First-principles data

We ran harmonic transition-state theory on r2SCAN+rVV10//rev-vdW-DF2 on the reaction MoCl5* → MoCl4* + Cl* on Mo(110) precovered with 23.2 B per nm² (1.12 nm² cell) (remark: the same calculation in rev-vdW-DF2 missed its lab check on clean surfaces' barriers; the saddle is mainly another motion than the bond's breaking; further bonds break past the saddle) and found that its log10 of the forward rate constant in s⁻¹ (200 °C) is 9.2, its log10 of the forward rate constant in s⁻¹ (300 °C) is 9.7, its log10 of the forward rate constant in s⁻¹ (400 °C) is 10.1 and its log10 of the reaction probability per collision from the gas (300 °C) is 0.0.
We ran rev-vdW-DF2 on scission of surface-bound CH3N(C)CH into surface-bound CH3NC and CH on Co(0001) (remark: not checked against measurements) and found that its reaction energy (each species adsorbed separately) is -0.52 eV.
When gaseous ZrF4(PH3) (name: tetrafluoro(phosphine)zirconium) is calculated with ωB97X-D3(BJ), the zero-point energy is 0.955 eV.
When a surface Ru atom (bonded to 9 Ru, and to Cl of the adsorbate; level with the adsorbate-free surface's top heavy atom; one of 9 alike) beside the adsorbed product of the step MoCl5 → MoCl4* + Cl* on bare Ru(0001) surface (coverage 0.99 × 10¹⁴ cm⁻²) is calculated with PBEsol ΔSCF on r2SCAN+rVV10 geometries (remark: its lab check passed, but had no case like this; the product may have lower forms), the core-level Ru 3d5/2 binding energy (from the Fermi level, calibrated to one measured line) is 279.76 eV and the core-level Ru 3d5/2 binding-energy shift (relative to the substrate's own line) is -0.23 eV.
We ran rev-vdW-DF2 on W on Te's site in free-standing monolayer 2H-WTe2 and found that its most stable charge with Fermi level in mid gap is 0.00 e.
When gaseous InMe2(CH2SiMe3) (name: dimethyl(trimethylsilylmethyl)indium) is calculated with ωB97X-D3(BJ), the zero-point energy is 5.686 eV.
We ran r2SCAN+rVV10 on a free-standing (100) film of 7 cation layers cut from tetragonal (P42/nmc) ZrO2 (indexed on a 3.6 × 3.6 × 5.2 Å cell, bare) (remark: the same calculation in HSE06 missed its lab check; the k-mesh can miss a band edge) and found that its ionisation energy (from the bulk band edge, mean of both faces) is 6.13 eV.
We ran LAK on r2SCAN geometries on an O atom (bonded to 2 In and 2 Ga; 2.88 Å from the defect) at an O vacancy holding one H (charge -1; as H on metal; the missing O was bonded to 4 In; nearest metals In at 2.1 Å, In at 2.3 Å, In at 2.3 Å, In at 2.6 Å and Ga at 3.1 Å) in amorphous indium-gallium oxide (1:1 In:Ga) (remark: such values missed their lab check; a learned potential made the glass; it may ionize in a larger cell; metals trap two of the electrons, and in HSE06 such forms are almost never as stable as charge +1) and found that its quadrupole coupling C_Q of ¹⁷O is -1.58 MHz.
We ran r2SCAN+rVV10 on the 8-cation-layer free-standing (11-20) slab of hexagonal wurtzite AlN (P63mc) (no adsorbates) (remark: not checked against measurements) and found that its mean cation Bader charge in cation layer 1 (counted from the surface, mean of both faces) is 2.35 e, its mean cation Bader charge in cation layer 2 (counted from the surface, mean of both faces) is 2.42 e, its mean cation Bader charge in cation layer 3 (counted from the surface, mean of both faces) is 2.41 e and its mean cation Bader charge in cation layer 4 (counted from the surface, mean of both faces) is 2.42 e.
When the reaction AlCl3 → AlCl2* + Cl* (dissociative adsorption) on bare α-Al2O3(0001) (1.37 nm² cell) is calculated with rev-vdW-DF2//r2SCAN+rVV10 (remark: not checked against measurements), the adsorption energy before reaction (negative if bound) is -5.29 eV.
We ran PBE0-D3(BJ) on the gas-phase reaction Mg(NMe2)2 → MgH(NMe2) + MeN=CH2 (remark: not checked against measurements; the saddle lies below the separated products) and found that its activation enthalpy at 298 K (one step) is 117.6 kJ/mol and its activation entropy at 298 K and 1 bar (one step) is 7 J/(mol K).
When e + Zr(NH2)2 → NH2 + Zr(NH2)+ + 2e (dissociative ionization, gas phase) is calculated with CCSD(T)//ωB97X-D3(BJ) (remark: not checked against measurements; a ground state's spin is unsure), the thermochemical threshold energy at 0 K is 10.43 eV.